{"formula": "4H-SiC", "case": "Si_i defect, overall spin moment 1 μB when the defect charge is +1, 0 μB when it is 0", "xc": "hybrid DFT (HSE06)", "remark": "a lower state was found; one charge is never the lowest (negative U); such energies were too low in their lab check", "vertical transition energy for radiative electron capture, initial charge state +1 [eV]": 0.91, "vertical optical transition energy for electron ionization at q = 0 [eV]": 1.72, "classical (Franck-Condon) emission energy for radiative hole capture at charge 0 [eV]": 1.42, "vertical optical ionization energy, hole to the valence band, initial charge state +1 [eV]": 2.23}
{"formula": "m-HfO2", "case": "C_O defect, at the O site with 3 Hf neighbors (average distance 2.08 Å), spin moment 0 μB in the +4 charge state and 1 μB in the +3 charge state, with the +4 charge state in a metastable structure", "xc": "HISS", "remark": "it has rearranged away from the named sites; such values missed their lab check", "vertical transition energy for radiative electron capture, initial charge state +4 [eV]": 2.24, "vertical optical transition energy for electron ionization at q = +3 [eV]": 5.24}